DFT results

HgZn4S2Te3 in Cm
functional: r2SCAN meta-GGA
remark: doubtful
hole mass (harmonic mean over directions): 0.492 m_e

HfTi2SiO8 in Imm2
functional: DFT (PBEsol)
hole mass (harmonic mean over directions): 1.924 m_e

Tl2O in R-3m, sheet, 4 layers
functional: r2SCAN+rVV10
remark: doubtful
hole mass (harmonic mean over directions): 0.316 m_e

Sr2ZnO2I2 in I4/mmm, nanosheet, 3-layer stack
functional: EV93
hole mass (harmonic mean over directions): 0.511 m_e

Na3BrI2 in I4/mmm
functional: r2SCAN+D3(BJ)
hole mass (harmonic mean over directions): 0.943 m_e

CdHg2S3 in Cmc2_1
functional: r2SCAN meta-GGA
hole mass (harmonic mean over directions): 0.166 m_e

BeAg2SnS4 in I-4
functional: r2SCAN meta-GGA
hole mass (harmonic mean over directions): 0.639 m_e

Ca3SiO4Br2 in P-1
functional: r2SCAN meta-GGA
remark: doubtful
hole mass (harmonic mean over directions): 3.631 m_e

Mg5S3TeSe in Imm2
functional: HSE06 hybrid DFT
hole mass (harmonic mean over directions): 0.390 m_e
energy of mixing from Mg5S3Se2 and Mg5S3Te2 in the Immm structure: 12.23 meV/atom

Sr8S2TeSe5 in Immm
functional: r2SCAN meta-GGA
hole mass (harmonic mean over directions): 0.489 m_e
energy of mixing from Sr4SSe3 and Sr4STe3 in the Cmmm structure: 5.873 meV/atom

Pb2ClF5 in I4mm
functional: HSE06 hybrid DFT
hole mass (harmonic mean over directions): 0.765 m_e

Fr2ScInCl6 in Fm-3m
functional: MS0
hole mass (harmonic mean over directions): 0.725 m_e

Cu2CdGeS4 in I-42m
functional: DFT (PBEsol)
hole mass (harmonic mean over directions): 0.211 m_e
shear modulus (Hill average): 29.08 GPa
Young's modulus (Hill average): 77.88 GPa
elastic constant C11: 106.6 GPa
elastic constant C12: 72.44 GPa

Al8P5Bi2As in Pm
functional: r2SCAN meta-GGA
hole mass (harmonic mean over directions): 0.277 m_e
energy of mixing from Al8P5As3 and Al8P5Bi3 in the Pm structure: 12.23 meV/atom

HgGa4P4Se in R3m
functional: TM
hole mass (harmonic mean over directions): 0.289 m_e

Bi4Te3SeS2 in Cm
functional: r2SCAN+D3(BJ)
hole mass (harmonic mean over directions): 0.215 m_e
energy of mixing from Bi2Te2S and Bi2Se2S in the C2/m structure: 3.439 meV/atom